DFT results

[optB86b-vdW] tetragonal Na₂Ti₂Sb₂O (space group #139): Ti spin moment = 0.00 μ_B
[r²SCAN+D3] CdI2-type titanium dichloride: Ti spin moment = 1.41 μ_B